At the r²SCAN level, the W_i defect in monoclinic hafnia in P2_1/c, no. 14 shows a distance from the W atom to its nearest neighbour, O (charge +6) of 1.89 Å, a distance from the W atom to its nearest neighbour, O (charge +5) of 1.92 Å, a distance from the W atom to its nearest neighbour, O (charge +3) of 2.05 Å, a distance from the W atom to its nearest neighbour, O (charge +2) of 2.07 Å, a distance from the W atom to its nearest neighbour, O (charge +1) of 2.10 Å and a distance from the W atom to its nearest neighbour, O (charge 0) of 2.11 Å.
At the DD-RSH-CAM level, interstitial W in B-Ta2O5 in C2/c shows a distance from the W atom to its nearest neighbour, O (charge +6) of 1.80 Å, a distance from the W atom to its nearest neighbour, O (charge +5) of 1.81 Å, a distance from the W atom to its nearest neighbour, O (charge +4) of 1.91 Å, a distance from the W atom to its nearest neighbour, O (charge +3) of 2.03 Å, a distance from the W atom to its nearest neighbour, O (charge +2) of 1.98 Å and a distance from the W atom to its nearest neighbour, O (charge +1) of 2.04 Å.
At the r²SCAN level, the W_i defect in paratellurite (tellurium dioxide) (remark: this charge state isn't settled) shows a distance from the W atom to its nearest neighbour, O (charge +5) of 1.78 Å, a distance from the W atom to its nearest neighbour, O (charge +4) of 1.77 Å, a distance from the W atom to its nearest neighbour, O (charge +3) of 1.80 Å and a distance from the W atom to its nearest neighbour, O (charge 0) of 1.82 Å.
At the r²SCAN level, the W_i defect in tetragonal BTO (remark: the perfect host is probably unstable at 0 K; the guest may have taken a host atom's site; this charge state isn't settled) shows a distance from the W atom to its nearest neighbour, O (charge +6) of 1.81 Å, a distance from the W atom to its nearest neighbour, O (charge +4) of 1.87 Å and a distance from the W atom to its nearest neighbour, O (charge +3) of 1.88 Å.
According to r²SCAN, interstitial W in rutile SnO2 in P42/mnm has a distance from the W atom to its nearest neighbour, O (charge +4) of 1.86 Å and a distance from the W atom to its nearest neighbour, O (charge +3) of 1.93 Å.
According to r²SCAN, the W_Hf defect in ordered Hf0.5Zr0.5O2 in P2_1, no. 4 (alloy with ordered site occupancies) has a distance from the W atom to its nearest neighbour, O (charge 0) of 2.04 Å, a displacement of the W atom from the lattice site (charge 0) of 0.05 Å, a distance from the W atom to its nearest neighbour, O (charge -1) of 2.07 Å, a displacement of the W atom from the lattice site (charge -1) of 0.31 Å, a distance from the W atom to its nearest neighbour, O (charge -2) of 2.07 Å and a displacement of the W atom from the lattice site (charge -2) of 0.55 Å.
At the r²SCAN level, the W_Ti defect in cubic STO shows a distance from the W atom to its nearest neighbour, O (charge +2) of 1.90 Å and a displacement of the W atom from the lattice site (charge +2) of 0.00 Å.
At the DD-RSH-CAM level, the W_Y defect in rhombohedral yttrium oxyfluoride shows a distance from the W atom to its nearest neighbour, O (charge +3) of 1.78 Å, a displacement of the W atom from the lattice site (charge +3) of 0.29 Å, a distance from the W atom to its nearest neighbour, O (charge +2) of 1.80 Å, a displacement of the W atom from the lattice site (charge +2) of 0.25 Å, a distance from the W atom to its nearest neighbour, O (charge +1) of 1.95 Å and a displacement of the W atom from the lattice site (charge +1) of 0.16 Å.
According to r²SCAN, W on Al's site in alpha-Al2O3 in R-3c (remark: this charge state isn't settled) has a distance from the W atom to its nearest neighbour, O (charge -2) of 2.11 Å, a displacement of the W atom from the lattice site (charge -2) of 0.11 Å, a distance from the W atom to its nearest neighbour, O (charge -4) of 2.08 Å and a displacement of the W atom from the lattice site (charge -4) of 0.36 Å.
At the DD-RSH-CAM level, the W_Pb defect in PZT 50/50 in R3m, no. 160 (lattice site of multiplicity 3 and Wyckoff letter a, bonded to 9 O, bond lengths averaging 2.77 Å) shows a distance from the W atom to its nearest neighbour, O (charge 0) of 2.05 Å, a displacement of the W atom from the lattice site (charge 0) of 1.19 Å, a distance from the W atom to its nearest neighbour, O (charge -3) of 2.09 Å, a displacement of the W atom from the lattice site (charge -3) of 1.42 Å, a distance from the W atom to its nearest neighbour, O (charge -4) of 2.09 Å and a displacement of the W atom from the lattice site (charge -4) of 1.50 Å.
At the r²SCAN level, the W_i defect in cuprite copper(I) oxide (remark: this charge state isn't settled) shows a distance from the W atom to its nearest neighbour, O (charge +1) of 1.87 Å and a distance from the W atom to its nearest neighbour, O (charge 0) of 1.85 Å.
According to r²SCAN, the W_Nb defect in B-niobium(V) oxide in C2/c, no. 15 (remark: this charge state isn't settled) has a distance from the W atom to its nearest neighbour, O (charge 0) of 1.75 Å and a displacement of the W atom from the lattice site (charge 0) of 0.08 Å.
According to DD-RSH-CAM, W on Zr's site in ZrO2 in Pca21 has a distance from the W atom to its nearest neighbour, O (charge +2) of 1.79 Å, a displacement of the W atom from the lattice site (charge +2) of 0.04 Å, a distance from the W atom to its nearest neighbour, O (charge +1) of 1.92 Å, a displacement of the W atom from the lattice site (charge +1) of 0.04 Å, a distance from the W atom to its nearest neighbour, O (charge 0) of 2.02 Å and a displacement of the W atom from the lattice site (charge 0) of 0.06 Å.
At the DD-RSH-CAM level, the W_i defect in cubic dysprosia shows a distance from the W atom to its nearest neighbour, O (charge +6) of 1.90 Å, a distance from the W atom to its nearest neighbour, O (charge +5) of 1.88 Å, a distance from the W atom to its nearest neighbour, O (charge +4) of 1.99 Å, a distance from the W atom to its nearest neighbour, O (charge +3) of 2.11 Å, a distance from the W atom to its nearest neighbour, O (charge +2) of 2.15 Å and a distance from the W atom to its nearest neighbour, O (charge +1) of 2.22 Å.
At the r²SCAN level, W on Ga's site in beta-Ga2O3 in C2/m (on the 4i site with 6 O neighbours at a mean 2.00 Å) shows a distance from the W atom to its nearest neighbour, O (charge 0) of 2.08 Å and a displacement of the W atom from the lattice site (charge 0) of 0.03 Å.
At the HSE level, the W_Ti defect in tetragonal PTO in P4mm, no. 99 shows a distance from the W atom to its nearest neighbour, O (charge +2) of 1.75 Å, a displacement of the W atom from the lattice site (charge +2) of 0.18 Å, a distance from the W atom to its nearest neighbour, O (charge +1) of 1.74 Å, a displacement of the W atom from the lattice site (charge +1) of 0.13 Å, a distance from the W atom to its nearest neighbour, O (charge 0) of 1.75 Å and a displacement of the W atom from the lattice site (charge 0) of 0.15 Å.
According to r²SCAN, the W_i defect in YAG (YAG) (remark: this charge state isn't settled) has a distance from the W atom to its nearest neighbour, O (charge +3) of 2.01 Å and a distance from the W atom to its nearest neighbour, O (charge +2) of 2.00 Å.